Simulation summary

Sc2GaN3 (space group P-6m2) by HSEsol → calculated smallest valence-to-conduction band gap at the same k-point 1.918 eV
antifluorite dipotassium telluride by HSE06 → calculated smallest valence-to-conduction band gap at the same k-point 2.605 eV
Mo3SnS8 (space group P-6m2, hexagonal) by GFN1-xTB (tight binding) (remark: doubtful: it relaxed to a cell whose proportions differ from the given one's by over 8%) → calculated smallest valence-to-conduction band gap at the same k-point 1.137 eV
AuAlZr2O6 (space group Pmm2), at 5 GPa by PBE → calculated smallest valence-to-conduction band gap at the same k-point 0.902 eV
KMgSb (space group P4/nmm, tetragonal), -4.5% (110) biaxial strain by HSE06@PBE → calculated smallest valence-to-conduction band gap at the same k-point 1.863 eV
HfSnS4 (space group P-3m1, trigonal), at a pressure of 0.5 GPa by GLLB-SC → calculated smallest valence-to-conduction band gap at the same k-point 2.505 eV
BaCaZr2O6 (space group Imm2, orthorhombic) by PBEsol → calculated smallest valence-to-conduction band gap at the same k-point 3.606 eV
Si3Ge3N8 (space group Pm), -2.25% biaxial strain in the (001) plane by PBE0@PBE → calculated smallest valence-to-conduction band gap at the same k-point 5.744 eV
InBPSb (space group R3m, rhombohedral), at a pressure of 1.5 GPa by PBE+D3(BJ) → calculated smallest valence-to-conduction band gap at the same k-point 0.751 eV
Ge4S2SeTe (space group Pm, monoclinic) by PBE0@PBE → calculated smallest valence-to-conduction band gap at the same k-point 1.673 eV
WO3 (space group Cmcm), +3% shear strain between [001] and [100] by r2SCAN → calculated smallest valence-to-conduction band gap at the same k-point 1.784 eV; vs expt.: unstrained WO3 (P21/c): smallest direct gap = 3.5 eV (direct optical gap, photoelectrochemical)
LaAsAl2O6 (space group R32, rhombohedral) by mBJ → calculated smallest valence-to-conduction band gap at the same k-point 1.708 eV